{"formula": "(0001) hexagonal close-packed Al surface", "case": "d_slab = 11.7 Å", "xc": "DFT (PBE)", "work function [eV]": 3.9, "experiment": "Al (α-Al, fcc, Fm-3m): work function = 4.28 eV"}
{"formula": "(100) β-Sn surface", "case": "d_slab = 5.9 Å", "xc": "DFT (PBE)", "work function [eV]": 3.9, "experiment": "work function = 4.4 eV ((100) face)"}
{"formula": "(010) B27 SiTi surface", "case": "d_slab = 3.6 Å", "xc": "DFT (PBE)", "work function [eV]": 4.3}
{"formula": "Pt3Se8V", "sg": "P-3m1, no. 164", "case": "freestanding sheet, 2L", "xc": "DFT-LDA", "work function [eV]": 5.5}